DFT results

When ScLiK2I6 (space group I4/m) is calculated with LDA (remark: doubtful: it includes the strain energy of another functional's geometry), the heat of formation is -1.64 eV per atom.

When Zn2Hg2Se3Te (space group P-4m2) is calculated with PET-OMat-S (machine-learned potential), the heat of formation is -0.41 eV per atom.

When PdPtZr2 (space group Cmmm) is calculated with TM (remark: doubtful: it includes the strain energy of another functional's geometry), the heat of formation is -0.71 eV per atom.

We ran PBEsol on ZnPd2Sc2 (space group Immm) and found that its heat of formation is -0.74 eV per atom.

When Li2Cs2SSe (space group P4mm) is calculated with BLYP, the heat of formation is -1.43 eV per atom.

We ran RPA@r2SCAN on Ga4NP2Sb (space group P3m1) and found that its heat of formation is -0.17 eV per atom.

We ran HSE06 on AlTa2C (space group R-3m) and found that its heat of formation is -0.53 eV per atom.

When InPt4Sr (space group F-43m) is calculated with PBEsol, the heat of formation is -0.61 eV per atom.